DFT results

According to ωB97M-V//r²SCAN+rVV10, the reaction O-H* + ZrCp(NMe2)3 → O-Zr(C5H5)(NMe2)2* + HNMe2 (first ligand exchange) on hydroxylated m-HfO₂(1̄11) (2.3 terminal OH, 2.3 bridging OH and 2.3 H₂O per nm²) (cell cross-section 1.31 nm² parallel to the surface) (remark: not checked against measurements) has a precursor-state adsorption energy before reaction (negative = bound) of -1.15 eV, a reaction energy ΔE, separated reactants → separated products of -1.81 eV and an energy change from separated reactants to products still adsorbed on the surface of -1.43 eV.
According to PBE0-D3(BJ)/SMD//B3LYP-D4, the splitting of Zr(OH)F₂-OZr(OH)₃ (ZrO₂ model cluster) at the Zr–O bond by H₂O₂ (its O–O bond remaining unbroken) under aqueous conditions (with 3 extra explicit water molecules and 1 M etchant, route where the new group first attaches to the metal) (remark: this method missed its lab check; the metal has fewer neighbors than in many solids, so may react far more easily than its film; the metal may hold too few waters; ωB97M-V's barriers on metals are below measured ones; forms with a further bridge, which can be much lower, were left out) has a Gibbs energy of activation at 25 °C taken as the largest increase from the reactants or any preceding minimum of 59.2 kJ mol⁻¹ and a log₁₀(k_TST/s⁻¹) per bond (25 °C, [etchant] = 1 M) of 2.4.